## Fr3Cs3H2Cl4 (C2/m, #12)
PBEsol results
volume: 38.9 Å³ per atom

## YV2Ga2 (I4/mmm, #139), external pressure of 5 GPa
HSE06 results
remark: without LO-TO splitting
highest zone-center phonon frequency: 287 cm⁻¹